Formula  Space group  Functional  Atomic volume [Å³ per atom]
BeTe  P42/mnm  SevenNet-0 (machine-learned potential)  24